DFT results

substitutional Ga on an Hf site near the amorphous HfO2/amorphous InGaZn4O7 interface, 0.4 Å deep in the a-HfO2 layer measured from interface 2, bonded to 7 O / DFT (r2SCAN) (remark: one site in one model; shallow levels aren't counted) / stable charge state q at EF = EV (amorphous InGaZn4O7) 1 e / equilibrium defect charge in the n-type limit, EF = EC of amorphous InGaZn4O7 -1 e
substitutional Sn on an Zn site near the amorphous Al2O3/amorphous InGaZn4O7 interface, 1.4 Å deep in the a-InGaZn4O7 layer measured from interface 2, bonded to 4 O / HISS (remark: one site in one model; shallow levels aren't counted; includes a wider rearrangement of the stack) / stable charge state q at EF = EV (amorphous InGaZn4O7) 2 e / equilibrium defect charge in the n-type limit, EF = EC of amorphous InGaZn4O7 0.00 e